With GGA-PBE, we obtain for an A15 V3Pt(210) slab a surface energy of 2.66 J/m2. Calculations on Ca2CeO4 in Pbam with HSE06 yield a theoretical band gap of 4.13 eV. Calculations on Ba2Be4Al2O9 in P-62c with r²SCAN yield a hole self-trapping energy of 0.83 eV and a depth of the self-trapped hole's level of 2.24 eV. With r²SCAN, we obtain for a crystal of CuGaO2 grown at anion share 0.6, copper share 1 and a temperature of 350 °C, with magnesium doping of 10^19.6 per cm³ (remark: an upper limit) a log10 of the compensating charge per cm³ of 12.